Simulation summary

We ran revPBE on F4FeMn (space group Cmmm, #65) and found that its net magnetic moment is 0.17 μB/atom.
When CoRh (space group P-6m2, #187) (biaxially strained by +2.4% in the (10-10) plane, cell otherwise fixed) is calculated with PBE, the net magnetic moment is 1.28 μB/atom.
We ran r2SCAN on C3Si5 (space group Pm, #6) and found that its lattice constant a is 4.992 Å, its lattice constant b is 2.764 Å, its lattice constant c is 6.939 Å, its density is 3.137 g/cm³, its mean distance to the nearest neighbour is 1.850 Å and its β of the conventional cell is 102.7 °.
When BGaN2 (space group P-62m, #189) (pressure: 1 GPa) is calculated with HSE06@PBE, the calculated band gap is 3.42 eV.
We ran r2SCAN on AgBr (space group F-43m, #216) and found that its mean electron effective mass is 0.24 m_e. Experiment gives AgBr (Fm-3m) an electron mass of 0.29 m_e.
When ordered Ta0.5Nb0.5O2 (space group Cmmm, #65) is calculated with PBE, the density of states within about 0.2 eV of the Fermi level is 0.504 states/eV per atom.
When tetragonal Ru2Si3 (space group P-4c2, #116) is calculated with PBEsol, the calculated smallest direct gap is 0.368 eV. In experiments on it, the band gap is 0.44 eV (tetragonal (high-temperature), high-temperature phase, from resistivity, resistivity vs temperature).
When Ti8CN7 (space group Cmmm) (+3% biaxial strain in the (001) plane, other dimensions held) is calculated with GFN1-xTB (tight binding), the energy relative to the unstrained cell is 27.76 meV/atom and the mean in-plane stress, positive in tension is 13.80 GPa.
We ran r2SCAN on ordered Zr0.5Ti0.5Si2 (space group F222, #22) (biaxially strained by +1.6% in the (010) plane) and found that its density of states within about 0.2 eV of the Fermi level is 0.338 states/eV per atom, its energy relative to the unstrained cell is 9.675 meV/atom and its mean in-plane stress, positive in tension is 6.183 GPa.
We ran PBEsol on pre-perovskite O3PbTi (space group I4/m, #87) (biaxially strained by +1% in the (110) plane) and found that its hole mass (harmonic mean over directions) is 1.113 m_e, its energy relative to the unstrained cell is 1.341 meV/atom and its mean in-plane stress, positive in tension is 1.728 GPa.
When BaGaGeH (space group P3m1) (+4.5% biaxial strain in the (11-20) plane) is calculated with PBE+D3 (remark: without LO-TO splitting), the highest zone-center phonon frequency is 988 cm-1.
When AsCdClZn (space group R3m, #160) (pressure: 0.5 GPa) is calculated with PBEsol, the change in volume is -1.647 %.
We ran PET-OMat-S (machine-learned potential) on GeSi13 (space group R3m) (+2.4% biaxial strain in the (0001) plane) and found that its energy relative to the unstrained cell is 14.62 meV/atom and its mean in-plane stress, positive in tension is 4.512 GPa.
When S2Se2TaW (space group P-6m2, #187) (+1.6% [11-20] uniaxial strain, lateral dimensions fixed) is calculated with PBE+D3(BJ), the calculated band gap is 0.00 eV.
We ran PET-MAD-S 1.6 (machine-learned potential) on In2O6W (space group P4_2/mnm, #136) (biaxially strained by -2% in the (001) plane) (remark: without LO-TO splitting) and found that its highest zone-center phonon frequency is 875 cm-1.
We ran PBE on NbSi8TaTi6 (space group Pmm2, #25) and found that its density of states within about 0.4 eV of the Fermi level is 0.601 states/eV per atom.
We ran r2SCAN on Ca2LiO6Re (space group Fm-3m, #225) and found that its volume is 11.2 Å³/atom.
We ran PBE on As3GaIn3Sb (space group Pm, #6) (biaxially strained by -0.75% in the (001) plane) and found that its energy relative to the unstrained cell is 1.006 meV/atom and its mean in-plane stress, positive in tension is -0.701 GPa.
We ran PBEsol on HfMo4NbTa2 (space group P4/mmm, #123) and found that its volume is 16.6 Å³/atom.
We ran PBE on PbSn4Se5 (space group I4/mmm) (+2.4% biaxial strain in the (001) plane) and found that its volume is 29.9 Å³/atom.
When BN2Sc (space group Amm2, #38) is calculated with PBEsol, the lattice constant a is 13.69 Å, the lattice constant b is 4.959 Å, the lattice constant c is 4.553 Å, the density is 3.602 g/cm³ and the mean distance to the nearest neighbour is 1.597 Å.
We ran PBE on face-centered cubic Pt and found that its bulk modulus is 249 GPa. Experiment gives Pt (Fm-3m) a bulk modulus of 277 GPa (298 K).
We ran PBE on ordered In0.75Ga0.25P (space group P-43m, #215) (uniaxial strain ε = -1% along [110]) (remark: without LO-TO splitting) and found that its highest zone-center phonon frequency is 319 cm-1.
When GaN3Sc2 (space group Immm, #71) (uniaxial strain ε = +3.6% along [100]) is calculated with PBEsol, the energy relative to the unstrained cell is 15.44 meV/atom and the uniaxial stress, positive in tension is 12.64 GPa.